First-principles data

When Ag4Bi3SbO4S4 (I4mm) is calculated with r2SCAN+D3(BJ) (remark: doubtful: the cell and its end members may not have kept one structure), the mixing energy relative to AgBiOS and AgSbOS in the P4/nmm structure is -9.036 meV atom⁻¹.
When Ag2BiSbO2S2 (Imma, #74) is calculated with HSE06+D3 (remark: doubtful: the cell and its end members may not have kept one structure), the mixing energy relative to AgBiOS and AgSbOS in the P4/nmm structure is -15.10 meV atom⁻¹.